Calculated properties

[r²SCAN + spin-orbit coupling] C16H16ClNO2 (space group P-1): spin splitting ΔE_VB = 0.00 meV, valence-band linear Rashba/Dresselhaus spin-splitting coefficient = 0.00 eV Å, spin splitting Δ_CB = 0.00 meV, conduction-band spin-splitting constant α = 0.00 eV Å
[r²SCAN + spin-orbit coupling] Li5PaSe5 (space group C2/m, no. 12): spin splitting ΔE_VB = 0.00 meV, valence-band linear Rashba/Dresselhaus spin-splitting coefficient = 0.00 eV Å, spin splitting Δ_CB = 0.00 meV, conduction-band spin-splitting constant α = 0.00 eV Å
[r²SCAN + spin-orbit coupling] Sb3NS3 (space group P63/m, no. 176): spin splitting ΔE_VB = 0.00 meV, valence-band linear Rashba/Dresselhaus spin-splitting coefficient = 0.00 eV Å, spin splitting Δ_CB = 0.00 meV, conduction-band spin-splitting constant α = 0.00 eV Å
[r²SCAN + spin-orbit coupling] CaAl2P2 (space group P63/mmc, no. 194): spin splitting ΔE_VB = 0.00 meV, valence-band linear Rashba/Dresselhaus spin-splitting coefficient = 0.00 eV Å, spin splitting Δ_CB = 0.00 meV, conduction-band spin-splitting constant α = 0.00 eV Å
[r²SCAN + spin-orbit coupling] NaCuTiSe3 (space group P21/m): spin splitting ΔE_VB = 0.00 meV, valence-band linear Rashba/Dresselhaus spin-splitting coefficient = 0.00 eV Å, spin splitting Δ_CB = 0.00 meV, conduction-band spin-splitting constant α = 0.00 eV Å
[r²SCAN + spin-orbit coupling] C8H14O5 (space group P21, no. 4): spin splitting ΔE_VB = 0.00 meV, spin splitting Δ_CB = 0.00 meV
[r²SCAN + spin-orbit coupling] Ba8As3PBr4 (space group R-3m): spin splitting ΔE_VB = 0.00 meV, valence-band linear Rashba/Dresselhaus spin-splitting coefficient = 0.00 eV Å, spin splitting Δ_CB = 0.00 meV, conduction-band spin-splitting constant α = 0.00 eV Å
[r²SCAN + spin-orbit coupling] KCaAl2F9 (space group C2221, no. 20): spin splitting ΔE_VB = 0.00 meV, spin splitting Δ_CB = 0.00 meV
[r²SCAN + spin-orbit coupling] calcium orthovanadate (Ca3V2O8) (space group R-3m, no. 166): spin splitting ΔE_VB = 0.00 meV, valence-band linear Rashba/Dresselhaus spin-splitting coefficient = 0.00 eV Å, spin splitting Δ_CB = 0.00 meV, conduction-band spin-splitting constant α = 0.00 eV Å
[r²SCAN + spin-orbit coupling] CaAgBiTe3 (space group P21/m, no. 11): spin splitting ΔE_VB = 0.00 meV, valence-band linear Rashba/Dresselhaus spin-splitting coefficient = 0.00 eV Å, spin splitting Δ_CB = 0.00 meV, conduction-band spin-splitting constant α = 0.00 eV Å
[r²SCAN + spin-orbit coupling] Cs2BaBe2F8 (space group R-3m): spin splitting ΔE_VB = 0.00 meV, valence-band linear Rashba/Dresselhaus spin-splitting coefficient = 0.00 eV Å, spin splitting Δ_CB = 0.00 meV, conduction-band spin-splitting constant α = 0.00 eV Å
[r²SCAN + spin-orbit coupling] Ca2AlNbO6 (space group C2/m, no. 12): spin splitting ΔE_VB = 0.00 meV, valence-band linear Rashba/Dresselhaus spin-splitting coefficient = 0.00 eV Å, spin splitting Δ_CB = 0.00 meV, conduction-band spin-splitting constant α = 0.00 eV Å
[r²SCAN + spin-orbit coupling] barium tungstate (BaWO4) (space group Cmcm, no. 63): spin splitting ΔE_VB = 0.00 meV, valence-band linear Rashba/Dresselhaus spin-splitting coefficient = 0.00 eV Å, spin splitting Δ_CB = 0.00 meV, conduction-band spin-splitting constant α = 0.00 eV Å
[r²SCAN + spin-orbit coupling] Cs2Mg3SiAs4 (space group C222, no. 21): spin splitting ΔE_VB = 0.00 meV, valence-band linear Rashba/Dresselhaus spin-splitting coefficient = 0.08 eV Å, spin splitting Δ_CB = 0.00 meV, conduction-band spin-splitting constant α = 0.09 eV Å
[r²SCAN + spin-orbit coupling] ordered CsSr0.5Ca0.5Cl3 (space group Fm-3m, no. 225): spin splitting ΔE_VB = 0.00 meV, valence-band linear Rashba/Dresselhaus spin-splitting coefficient = 0.00 eV Å, spin splitting Δ_CB = 0.00 meV, conduction-band spin-splitting constant α = 0.00 eV Å
[r²SCAN + spin-orbit coupling] KTlZrS3 (space group P21/m, no. 11): spin splitting ΔE_VB = 0.00 meV, valence-band linear Rashba/Dresselhaus spin-splitting coefficient = 0.00 eV Å, spin splitting Δ_CB = 0.00 meV, conduction-band spin-splitting constant α = 0.00 eV Å
[r²SCAN + spin-orbit coupling] K2ZnCl2F2 (space group I4/mmm): spin splitting ΔE_VB = 0.00 meV, valence-band linear Rashba/Dresselhaus spin-splitting coefficient = 0.00 eV Å, spin splitting Δ_CB = 0.00 meV, conduction-band spin-splitting constant α = 0.00 eV Å
[r²SCAN + spin-orbit coupling] CuNbO3 (space group P-1, no. 2): spin splitting ΔE_VB = 0.00 meV, valence-band linear Rashba/Dresselhaus spin-splitting coefficient = 0.00 eV Å, spin splitting Δ_CB = 0.00 meV, conduction-band spin-splitting constant α = 0.00 eV Å
[r²SCAN + spin-orbit coupling] SrAlON (space group Pca21): spin splitting ΔE_VB = 7 meV, spin splitting Δ_CB = 0.00 meV
[r²SCAN + spin-orbit coupling] KSe3 (space group C2, no. 5): spin splitting ΔE_VB = 0.00 meV, valence-band linear Rashba/Dresselhaus spin-splitting coefficient = 0.12 eV Å, spin splitting Δ_CB = 56 meV
[r²SCAN + spin-orbit coupling] Sr4Sb2O (space group P21/m, no. 11): spin splitting ΔE_VB = 0.00 meV, valence-band linear Rashba/Dresselhaus spin-splitting coefficient = 0.00 eV Å, spin splitting Δ_CB = 0.00 meV, conduction-band spin-splitting constant α = 0.00 eV Å
[r²SCAN + spin-orbit coupling] RbNaIn2Br6 (space group R3): spin splitting ΔE_VB = 0.00 meV, valence-band linear Rashba/Dresselhaus spin-splitting coefficient = 0.06 eV Å, spin splitting Δ_CB = 0.00 meV, conduction-band spin-splitting constant α = 0.07 eV Å
[r²SCAN + spin-orbit coupling] Zr2ON2 (space group P1, no. 1): spin splitting ΔE_VB = 13 meV, spin splitting Δ_CB = 0.00 meV
[r²SCAN + spin-orbit coupling] Na3SF (space group Pnma, no. 62): spin splitting ΔE_VB = 0.00 meV, valence-band linear Rashba/Dresselhaus spin-splitting coefficient = 0.00 eV Å, spin splitting Δ_CB = 0.00 meV, conduction-band spin-splitting constant α = 0.00 eV Å